Calculated properties

## Ba₂ZnWS₆ (space group Fm3̄m, no. 225)
SCAN results
remark: doubtful: the gap is so narrow that the bands may be crossed or inverted
theoretical band gap: 0.11 eV

## Sn₅SSe₄ (space group I4/mmm, no. 139)
PBEsol results
ρ_calc: 6.076 g cm⁻³
⟨dNN⟩: 2.922 Å
unit cell dimension a: 4.175 Å
lattice parameter c: 29.52 Å
⟨dNN⟩ (Sn site, 6-fold coordination): 2.952 Å

## Ba2HfPdO6 (space group Fm-3m)
PBEsol results
Hill shear modulus: 101.9 GPa
E_Hill: 255.1 GPa
elastic stiffness c11: 345.0 GPa
elastic stiffness c12: 84.50 GPa
elastic stiffness c44: 86.40 GPa

## Mn2CoPt9 (space group P-3m1)
PBEsol results
remark: not the ground state
cell volume per atom: 14.4 Å3/atom